compound  space group  system  theory  result
C<sub>2</sub>H<sub>6</sub>Cl<sub>5</sub>TaTe  #36  -  r2SCAN+D3(BJ)  harmonic mean of the directional hole effective masses 1.798 m_e
CdPb<sub>2</sub>S<sub>6</sub>Sn<sub>3</sub>  #12  -  GAM  harmonic mean of the directional hole effective masses 0.222 m_e
Ba3TiO5  P-43m  -  LDA  harmonic mean of the directional hole effective masses 1.032 m_e
ordered W<sub>0.5</sub>Mo<sub>0.5</sub>S<sub>1.5</sub>Te<sub>0.5</sub>  -  atomically thin sheet, +1.6% biaxial strain in its plane  GGA-PBEsol  harmonic mean of the directional hole effective masses 3.024 m_e; E<sub>strain</sub> 6.918 meV atom⁻¹; mean in-plane stress (σ<sub>xx</sub> + σ<sub>yy</sub>)/2 (negative in compression) 2.359 N/m